DFT results

reaction Ir(C2H4)2(Cp)* → Ir(cyclo[CCHCHCHCH])(C2H4)2* + H* on Ir(111) precovered with 3.7 NH per nm², slab area 1.61 × 10⁻¹⁴ cm² per cell by harmonic transition-state theory on rev-vdW-DF2 (remark: this method missed its lab check on clean surfaces' barriers; the layer has a lower arrangement that the search missed; the layer rearranges into a lower form than its reference; the search may have missed a lower arrangement of the layer; any barrier to entering the layer is left out; may be too fast, as any rise to the separated fragments isn't counted) => log10 of the reactive sticking coefficient at 300 °C, neglecting site blocking by the layer -0.1
the reaction Ta(CH3)3Cl2* → Ta(CH3)2Cl2* + CH3* on Al-terminated Al3Ta(110) precovered with 17.9 Ta per nm², 1.4 nm² cell by harmonic transition-state theory on r2SCAN+rVV10//rev-vdW-DF2 (remark: the same calculation in rev-vdW-DF2 missed its lab check on clean surfaces' barriers; may be too fast, as any rise to the separated fragments isn't counted; DFT didn't follow the whole path; further bonds break past the saddle) => log10 of the probability of reaction per surface impingement from the gas at 300 °C 0.0